Computed values

We ran r2SCAN on an O atom (neighbours Ga at 1.93 Å (which has 5 O), In at 2.09 Å (5 O), In at 2.11 Å (6 O), In at 2.16 Å (6 O); 3.86 Å from the defect) at interstitial H (charge -1; as H on metal; nearest metals In at 1.9 Å, Zn at 1.9 Å, In at 2.3 Å, Ga at 3.1 Å and In at 3.3 Å) in InGaZnO₄ in a low-density amorphous state at 4.75 g/cm³ (remark: not checked against measurements; a learned potential made the glass; usually not the lowest form at this charge; includes a lasting rearrangement of the glass; without the cell's charged background, about 0.2 eV higher per unit of positive charge; with the core hole its sign may differ) and found that its initial-state contribution to the O 1s binding energy shift from the average over O atoms in the defect-free film is -0.70 eV and its O 1s binding energy shift without final-state effects, relative to the same atom in the absence of the defect is -0.40 eV.